DFT results

Mg3CaBa2F12 (space group R-3m)
functional: DFT-r2SCAN
Bader volume averaged over Ba sites: 25.3 Å^3
Bader volume averaged over Ca sites: 12.3 Å^3
Bader volume averaged over Mg sites: 4.3 Å^3
Bader volume averaged over F sites: 14.4 Å^3

SnRb2TeS2 (space group C2/m)
functional: r2SCAN+rVV10
minimum Sn–S interatomic distance: 2.34 Å
minimum Sn–Te interatomic distance: 2.68 Å
minimum Rb–S interatomic distance: 3.20 Å

Y2DyTl3Se6 (space group C2/m)
functional: r2SCAN+rVV10
electron effective mass mn* (density of states): 3.3 m_0
effective density of states at the conduction band edge at 300 K: 1.5e+20 cm⁻³
spacing of the two lowest CBs: 0.01 eV
hole effective mass mh*: 0.28 m_0
mdh*: 0.31 m_0
hole effective density of states (Nv) at 300 K: 4.3e+18 cm⁻³

In4IrNiY2 (space group Amm2)
functional: DFT-r2SCAN
remark: metallic, and in good metals electrons carry most of the heat
bulk-to-shear modulus ratio: 2.39
longitudinal sound velocity: 4.17 km/s
transverse sound velocity: 2.16 km/s
average acoustic velocity: 2.42 km/s
characteristic Debye temperature Θ: 260 K
minimum lattice contribution to the thermal conductivity: 0.62 W/m·K

Al5Ga3Ba2 (space group P-4m2)
functional: DFT-r2SCAN
11 component of the elastic stiffness tensor in Voigt notation: 97.7 GPa
12 component of the elastic stiffness tensor in Voigt notation: 29.6 GPa
13 component of the elastic stiffness tensor in Voigt notation: 33.0 GPa
33 component of the elastic stiffness tensor in Voigt notation: 108 GPa
44 component of the elastic stiffness tensor in Voigt notation: 41.2 GPa
66 component of the elastic stiffness tensor in Voigt notation: 40.7 GPa

Pt3IrLa2As4 (space group P-4m2)
functional: DFT-r2SCAN
electron occupation of the 5d subshell per platinum atom: 8.8
occupied Pt 5d band center relative to the Fermi level: -4.13 eV
electron occupation of the 4s subshell per arsenic atom: 1.6
occupied As 4s band center relative to the Fermi level: -11.96 eV
electron occupation of the 4p subshell per arsenic atom: 3.5
occupied As 4p band center relative to the Fermi level: -4.68 eV

InAuBa2Te5 (space group Cmc2_1)
functional: r2SCAN+rVV10
electron occupation of the 5p subshell per indium atom: 1.8
electron occupation of the 5s subshell per tellurium atom: 1.8
occupied Te 5s band center relative to the Fermi level: -11.43 eV
electron occupation of the 5p subshell per tellurium atom: 4.7
occupied Te 5p band center relative to the Fermi level: -2.89 eV

Cr2GaKO8 (space group C2/m)
functional: DFT-r2SCAN
E(VB) − E(VB−1): 0.17 eV